DFT results

Compound & Case & Theory & Remark & Neutral Br removal energy at frozen geometry [eV] \\
\hline
(111)-oriented Si slab terminated with one H per top atom and then given 0.9 Br-for-H substitutions per nm² & recoil ejection of Br from the surface, bromine at the very top of the slab, attached through 1 Br–Si bond, recoiling perpendicularly outward, 0 K, 1.15 nm² cell & HSE06 on r2SCAN geometries & the same calculation in r2SCAN missed its lab check on differences between elements' cohesive energies & 3.63 \\